When TaN (tantalum mononitride) (Fm$\bar{3}$m) is calculated with r²SCAN (remark: not checked against measurements), the ballistic conductance per cross-sectional area of the bulk crystal for [1$\bar{2}$1] transport at room temperature is 1.65 ×10¹⁵ S/m².
When PtAl$_{2}$ (platinum dialuminide) (Fm$\bar{3}$m) is calculated with RPBE on rescaled r2SCAN geometries (remark: not checked against measurements), the ballistic conductance per cross-sectional area of the bulk crystal for [011] transport at room temperature is 0.865 ×10¹⁵ S/m².
We ran PBEsol on rescaled r2SCAN geometries on TaC (tantalum monocarbide) (Fm$\bar{3}$m) (remark: not checked against measurements) and found that its ballistic conductance per cross-sectional area of the bulk crystal for [1$\bar{1}$0] transport at room temperature is 1.08 ×10¹⁵ S/m².
We ran r²SCAN on IrAl$_{3}$ (P6$_{3}$/mmc) (remark: not checked against measurements) and found that its ballistic conductance per cross-sectional area of the bulk crystal for [0001] transport at room temperature is 0.333 ×10¹⁵ S/m².
When AlMo$_{3}$ (Pm$\bar{3}$n) is calculated with r²SCAN (remark: not checked against measurements), the ballistic conductance per cross-sectional area of the bulk crystal for [1$\bar{1}$0] transport at room temperature is 0.497 ×10¹⁵ S/m².